Computed values

We ran r2SCAN+rVV10 on the (0001) surface plane of 2H-tungsten diselenide [P63/mmc, no. 194] and found that its surface energy is 0.20 J m-2.